1. C₃NbTa₂ in I4/mmm, #139: PET-OMat-S (machine-learned potential) formation energy per atom -0.6 eV per atom
2. ordered In₀.₅Ga₀.₂₅Al₀.₂₅Sb in P3m1, #156, -1.2% isotropic strain within the (0001) plane: PBEsol average volume per atom 31 Å3/atom
3. CoFe₃ in Pm3̄m, #221, in the unit cell of Fe₃Pt: LAK electronic density of states near the Fermi level (within about 0.2 eV) 0.718 states/eV per atom, mean carrier speed at the Fermi energy 3.783 10⁵ m/s, DOS spin polarization near E_F -56.96 %, largest single-site spin moment (m_max) 3.163 Bohr magnetons
4. Mg4HfTiO8 in P2221, +2.4% biaxial strain in the (001) plane: TPSS theoretical band-gap energy 3.7 eV